DFT results

FeAu₄, (101) thin film, thickness ≈ 8 Å, indexed as {551} in the underlying cubic cell, Ag substituted for the outermost Au
functional: GGA-PBEsol
calculated energy gap: 0.00 eV

monoclinic Cd₄SnSe₅ in C2/m, neutral antisite tin on the selenium sublattice (site 1 of 3), 30-atom host supercell, chemical potentials taken from the elemental phases
functional: r2SCAN+D3(BJ)-ATM
remark: doubtful: it includes the strain energy of another functional's geometry
defect formation energy: 2.04 eV

Sc2IrPt in P4/mmm
functional: MACE-MPA-0 (machine-learned potential)
ΔH_f: -1.13 eV per atom

1T-palladium diselenide, nanosheet, 4-layer
functional: r2SCAN+D3(BJ)
cleavage energy E_cl: 0.70 J m-2

rhombohedral MgCd₅S₆ in R3, zinc at the cadmium position (site 3 of 3), 1 out of 20
functional: r2SCAN-L
remark: doubtful: it includes the strain energy of another functional's geometry
energy of substitution: -0.18 eV

orthorhombic Y₂LuNi₃In₃ in Amm2
functional: GGA-PBEsol
V/N: 19.2 Å3/atom

hexagonal Ta₇Ru₆B₈ in P6/m, gallium at the boron position (6-fold site), 1 out of 16
functional: HISS
density of states N(E) averaged over approximately E_F ± 0.4 eV: 0.275 states/eV per atom

tetragonal MgAg₂SiTe₄ in I-42m
functional: PET-MAD-S 1.6+D3(BJ) (machine-learned potential)
V/N: 30.6 Å3/atom

MgTe in Pmmn, (010) surface, 21.0 Å film
functional: HISS+SOC
IP: 6.35 eV

monoclinic InGa₂P₃ in C2/m
functional: PET-OMat-S (machine-learned potential)
V/N: 22.8 Å3/atom

tetragonal BaIn₂Ir₄Sn₄ in I-42m
functional: MACE-MPA-0 (machine-learned potential)
shear modulus (VRH average): 50.04 GPa
Hill Young's modulus E_H: 130.4 GPa
elastic stiffness coefficient c11: 190.2 GPa
elastic stiffness coefficient c12: 53.08 GPa
elastic stiffness coefficient c13: 78.86 GPa
elastic stiffness coefficient c33: 191.7 GPa

rhombohedral AgCrTe₂ in R-3m
functional: MACE-MPA-0 (machine-learned potential)
V/N: 28.4 Å3/atom

Zr3TiRh4 in P4/mmm
functional: TM
density of states N(E) averaged over approximately E_F ± 0.2 eV: 1.088 states/eV per atom

La2Pt4InSi3 in C222
functional: r2SCAN+SOC
density of states N(E) averaged over approximately E_F ± 0.4 eV: 0.493 states/eV per atom

orthorhombic Pd₇SnSb₂ in Fmmm
functional: SOGGA
density of states N(E) averaged over approximately E_F ± 0.4 eV: 0.363 states/eV per atom

tetragonal Fe₂Ni₃Cu in P4/mmm, (110)-oriented surface, 3.5 Å thick
functional: GGA-PBEsol
net magnetization: 1.28 Bohr magnetons per atom

hexagonal Ru₂B₃ in P6₃/mmc, bromine at the boron position (6-fold site), 1 out of 24
functional: GGA-PBEsol
energy of substitution: 6.92 eV

FeSi2 in P4/mmm, Pt substituting for Si, 25% Pt
functional: BEEF-vdW
density of states N(E) averaged over approximately E_F ± 0.4 eV: 0.889 states/eV per atom

FeSi-type PdGa, (001)-oriented surface, 7.3 Å thick
functional: r²SCAN
work function φ: 4.53 eV

tetragonal Y₂TeSe in P4mm
functional: WC
density of states N(E) averaged over approximately E_F ± 0.2 eV: 0.479 states/eV per atom
Fermi-surface average of v_F: 5.607 10⁵ m/s

cubic zirconium vanadate in Pa-3, lanthanum at the zirconium position, 1 out of 4
functional: r2SCAN+rVV10
energy of substitution: 3.00 eV

tetragonal PdIn₂ in I4/mcm, (100)-oriented surface, 13.1 Å thick
functional: WC
density of states N(E) averaged over approximately E_F ± 0.2 eV: 0.415 states/eV per atom

tetragonal LiAgGa₂S₄ in I-4, neutral gallium vacancy defect (site 2 of 2), 32-atom host supercell, chemical potentials taken from the elemental phases
functional: r²SCAN
defect formation energy: 5.53 eV

cubic KBaSb in F-43m, (110)-oriented surface, 17.3 Å thick
functional: LDA
calculated direct band gap: 0.879 eV

tetragonal Sc₂PAs in P4/mmm, antimony at the arsenic position, 1 out of 8
functional: r²SCAN
density of states N(E) averaged over approximately E_F ± 0.4 eV: 0.113 states/eV per atom

monoclinic Ga₃AlP₂As₂ in Pm, neutral lithium interstitial, 32-atom host supercell, chemical potentials taken from the elemental phases
functional: SevenNet-l3i5 (machine-learned potential)
defect formation energy: -0.30 eV

tetragonal CuNiAl₄Ru₄ in P4/m
functional: GGA-PBEsol
ΔH_f: -0.44 eV per atom

HfNi6Ge6 in P6/mmm
functional: GGA-PBEsol
density of states N(E) averaged over approximately E_F ± 0.4 eV: 0.581 states/eV per atom
shear modulus (VRH average): 71.92 GPa
Hill Young's modulus E_H: 189.3 GPa
elastic stiffness coefficient c11: 247.2 GPa
elastic stiffness coefficient c12: 123.2 GPa
elastic stiffness coefficient c13: 110.6 GPa

CuI2Cl in P21/m
functional: LDA
directional harmonic mean hole mass ⟨1/m_h*⟩⁻¹: 0.897 m0
shear modulus (VRH average): 11.62 GPa
Hill Young's modulus E_H: 30.98 GPa
maximum phonon frequency at Γ (simulation cell): 251.1 cm⁻¹
Poisson's ratio (Voigt–Reuss–Hill average): 0.333
aggregate compressional wave velocity V_P: 2.908 km/s

orthorhombic La₂Ni₂Au in Cmmm, (110)-oriented surface, 11.3 Å thick
functional: LDA
density of states N(E) averaged over approximately E_F ± 0.2 eV: 0.850 states/eV per atom

In3GaAs4 in P-4m2, neutral As interstitial, 32-atom cell, from the pure elements
functional: r²SCAN
defect formation energy: 2.86 eV

orthorhombic In₂AlBP₄ in Amm2, zinc at the aluminum position, 1 out of 4
functional: r²SCAN
cell length a: 3.828 Å
b-axis lattice constant: 7.626 Å
c-axis lattice parameter: 11.21 Å
avg. dopant–NN distance (4 neighbors): 2.330 Å
ΔV_atom/V_atom: -0.281 %